## Zr3TaTe8 (space group R-3m)
r2SCAN+rVV10 results
avg. Bader vol. (Zr): 14.9 Å3
avg. Bader vol. (Ta): 16.2 Å3
avg. Bader vol. (Te): 38.5 Å3

## TlMgIn₂Br₅ (space group Cmc2₁, #36)
r2SCAN+rVV10 results
avg. Bader vol. (Tl): 33.7 Å3
avg. Bader vol. (Mg): 6.0 Å3
avg. Bader vol. (In): 30.4 Å3
avg. Bader vol. (Br): 37.5 Å3

## ScPtIn (space group Pnma, #62)
r2SCAN results
avg. Bader vol. (Sc): 11.6 Å3
avg. Bader vol. (Pt): 27.9 Å3
avg. Bader vol. (In): 19.7 Å3

## Rb₂CoNp₃O₁₂ (space group P1, #1)
r2SCAN+U results
avg. Bader vol. (Rb): 30.9 Å3
avg. Bader vol. (Co): 7.8 Å3
avg. Bader vol. (Np): 14.0 Å3
avg. Bader vol. (O): 16.3 Å3